Calculated properties

A neutral molybdenum vacancy (V_Mo) (next to 3 S and 3 Te) in a sheet of Mo4S3SeTe4 (36-atom supercell, referenced to the pure elements) was studied in SevenNet-l3i5 (machine-learned potential), where its E_form equals 2.6 eV.
A neutral aluminum vacancy (V_Al) (6-fold site) in monoclinic Al2GaInO6 (Cm) (30-atom supercell, referenced to the pure elements) was studied in MACE-MPA-0 (machine-learned potential), where its E_form equals 11.9 eV.
A neutral Ti vacancy in γ-TiAl (P4/mmm) (32-atom cell, Ti-rich) was studied in GGA-PBE, where its E_form equals 1.9 eV.
A neutral scandium vacancy (V_Sc) in orthorhombic B2NbSc (Pmc2_1) (32-atom supercell, referenced to the pure elements) was studied in GGA-PBE, where its E_form equals 4.5 eV.
Neutral fluorine in an interstitial position (F_i) in trigonal CdHgSeTe (P3m1) (36-atom supercell, referenced to the pure elements) was studied in GGA-PBE, where its E_form equals -1.7 eV.
Within LAK, a neutral germanium vacancy (V_Ge) (site 4 of 5) in trigonal Ge5Si2Sn (P3m1) (32-atom supercell, referenced to the pure elements) (remark: doubtful: it includes the strain energy of another functional's geometry) is found to have an E_form of 2.8 eV.
Within GGA-PBE, a neutral copper vacancy (V_Cu) (site 2 of 2) in orthorhombic Cu3Li (Fmmm) (32-atom supercell at -0.5% equibiaxial strain parallel to (110), Cu-rich growth conditions) is found to have an E_form of 0.9 eV.
Within GGA-PBE, a neutral carbon self-interstitial (C_i) in WC-type CMo (C-rich environment, 36 atoms per supercell) is found to have an E_form of 3.6 eV.
Within WC, a neutral silicon vacancy (V_Si) (site 4 of 6) in triclinic Ge5Si6Sn (P1) (24-atom supercell, referenced to the pure elements) (remark: doubtful: it includes the strain energy of another functional's geometry) is found to have an E_form of 1.7 eV.
Within SCAN, a neutral Ru vacancy in RuPdSi4 (R-3m) (24-atom cell, from the pure elements) (remark: doubtful: it includes the strain energy of another functional's geometry) is found to have an E_form of 2.1 eV.
Within GGA-PBEsol, a neutral Ti vacancy (next to 3 C and 3 N) in Ti2CN (P-3m1) (48-atom cell, from the pure elements) is found to have an E_form of 6.6 eV.
Within SCAN, a neutral platinum vacancy (V_Pt) in orthorhombic Ge2Pt (Pnnm) (Ge-rich environment, 24 atoms per supercell) (remark: doubtful: it includes the strain energy of another functional's geometry) is found to have an E_form of 1.6 eV.
Within GGA-PBE, a neutral lanthanum self-interstitial (La_i) in orthorhombic LaO4Ta (24-atom supercell, referenced to the pure elements) (remark: doubtful: it includes the strain energy of another functional's geometry) is found to have an E_form of 5.0 eV.
A neutral magnesium-on-cadmium antisite defect (Mg_Cd) in tetragonal CdMgSe2 (I-42d) (32-atom supercell, referenced to the pure elements) was studied in GGA-PBE (remark: doubtful: it includes the strain energy of another functional's geometry), where its E_form equals -1.3 eV.
A neutral hafnium vacancy (V_Hf) in Cu3Au-type HfIr3 (Hf-rich environment, 32 atoms per supercell) was studied in MACE-MPA-0 (machine-learned potential), where its E_form equals 5.7 eV.
A neutral titanium vacancy (V_Ti) in orthorhombic Si2TiZr (Pmc2_1) (32-atom supercell, referenced to the pure elements) was studied in r²SCAN, where its E_form equals 3.5 eV.
A neutral C interstitial in BaRh2 (Fd-3m) (24-atom cell, Ba-rich) was studied in PET-OMat-S (machine-learned potential), where its E_form equals -1.1 eV.
Within GGA-PBE, a neutral gallium-on-tellurium antisite defect (Ga_Te) in cubic GaLi3SrTe4 (P-43m) (36-atom supercell, referenced to the pure elements) is found to have an E_form of 2.2 eV.
Within PET-MAD-S 1.6 (machine-learned potential), a neutral ruthenium-on-iridium antisite defect (Ru_Ir) in tetragonal IrRu (P4/mmm) (Ru-rich environment, 32 atoms per supercell) is found to have an E_form of 0.2 eV.
Within PET-OMAD-S (machine-learned potential), a neutral selenium vacancy (V_Se) in a sheet of S3SeSn2 (36-atom supercell, referenced to the pure elements) is found to have an E_form of 1.4 eV.
A neutral antimony-on-niobium antisite defect (Sb_Nb) in cubic FeNbSb (F-43m) (24-atom supercell, referenced to the pure elements) was studied in PET-OMat-S+D3(BJ) (machine-learned potential), where its E_form equals 1.6 eV.
A neutral Ge vacancy (site 4 of 5) in Ge5Si11 (Pm) (32-atom cell, Si-rich) was studied in GGA-PBEsol, where its E_form equals 3.2 eV.
Within PET-OMat-S+D3(BJ) (machine-learned potential), a neutral Hg vacancy in HgP4 (P21/c) (40-atom cell, P-rich) (remark: doubtful: it relaxed to a cell whose proportions differ from the given one's by over 8%) is found to have an E_form of 0.9 eV.
A neutral tellurium vacancy (V_Te) in rock-salt CaTe (Te-rich environment, 32 atoms per supercell) was studied in PBE+D3 (remark: doubtful: it includes the strain energy of another functional's geometry), where its E_form equals 4.3 eV.
Within PET-MAD-S 1.6+D3(BJ) (machine-learned potential), a neutral selenium vacancy (V_Se) in orthorhombic CuGaSSe (I2_12_12_1) (32-atom supercell, referenced to the pure elements) is found to have an E_form of 2.8 eV.
A neutral oxygen vacancy (V_O) (site 1 of 3) in orthorhombic O8Sn3Zr (Immm) (24-atom supercell, referenced to the pure elements) was studied in GGA-PBEsol, where its E_form equals 4.4 eV.
A neutral tungsten vacancy (V_W) (site 3 of 3) in orthorhombic S8TaW3 (Pmm2) (24-atom supercell, referenced to the pure elements) was studied in GGA-PBEsol (remark: doubtful: it includes the strain energy of another functional's geometry), where its E_form equals 6.4 eV.
Within r²SCAN, a neutral Li interstitial in GaAl2N3 (P3m1) (24-atom cell, from the pure elements) (remark: doubtful: it includes the strain energy of another functional's geometry) is found to have an E_form of 2.8 eV.
Within r²SCAN, a neutral Al vacancy (site 6 of 10) in RhPtCo3Al10 (Pm) (30-atom cell, from the pure elements) (remark: doubtful: it includes the strain energy of another functional's geometry) is found to have an E_form of 2.0 eV.
A neutral bromine-on-phosphorus antisite defect (Br_P) in hexagonal Br2PRbTi (P-6m2) (35-atom supercell, referenced to the pure elements) was studied in SevenNet-l3i5 (machine-learned potential), where its E_form equals -1.0 eV.
Within LDA, a neutral oxygen vacancy (V_O) (site 2 of 3) in triclinic MgO3Ti (P-1) (30-atom supercell, referenced to the pure elements) (remark: doubtful: it includes the strain energy of another functional's geometry) is found to have an E_form of 6.8 eV.
A neutral nitrogen vacancy (V_N) (next to 6 Sc) in rhombohedral InN2Sc (R-3m) (32-atom supercell, referenced to the pure elements) was studied in PET-OMat-S (machine-learned potential), where its E_form equals 3.9 eV.